First-principles data

## Pd₂AuTl intermetallic [P4₂/mmc, #131], pressurized to 2 GPa
r²SCAN results
density of electronic states g(E) within roughly 0.4 eV on either side of the Fermi level: 0.344 states/eV per atom